First-principles data

r²SCAN on r²SCAN+rVV10 geometries run on pristine p(2×2)-reconstructed Ge(100) with buckled dimers, surface Ge atom (bonded to 3 Ge, and to C of the adsorbate; 0.3 Å below the adsorbate-free surface's top heavy atom; Ge-Ge 2.50 to 2.63 Å, Ge-adsorbate C 1.98 Å) beside the adsorbed product of the step ZnEt* → Zn* + Et* (earlier: ZnEt2 dissociates at its bond to Et), coverage 0.78 × 10¹⁴ cm⁻² (remark: the product may have lower forms) finished: Bader atomic charge q(Ge) in the electronic ground state = 0.41 e, final-state partial charge on Ge from Bader analysis, including the charge of the core hole = 0.08 e